Computed values

| compound | symmetry | method | remark | net spin moment [μB/atom] |
|---|---|---|---|---|
| Mn7Sr4As6Se2 | Cm | r²SCAN+rVV10 | the magnetic order is undecided | 0.0 |
| Be2NH | R-3m | PBE | - | 0.0 |
| GaHfSi | Cmcm | r2SCAN | - | 0.0 |
| Sr3V2O8 (strontium orthovanadate) | R-3m | PBE0 | - | 0.0 |
| Sn3TlK2As3 | P3m1 | r2SCAN | - | 0.0 |
| Ni2AlO5B | Pbam | r²SCAN+U | - | 0.0 |
| Ir4WTa2Ti | P4/mmm | PBE | - | 0.0 |
| BaCsI3 | R-3 | PBE | - | 0.0 |